Q: What does ωB97X-D3(BJ) give for the protonolysis reaction TiFI3(g) + HF(g) → TiF2I2(g) + HI(g)?
A: The length of the newly formed Ti–F bond in the first product is 1.73 Å, the first-product Mayer bond order for the newly created Ti–F bond is 1.03, the Hirshfeld atomic charge of titanium in product 1 is 0.49 e, the d(H–I) of the new bond in the second product is 1.61 Å and the H–I Mayer bond order in the second product (new bond) is 0.99.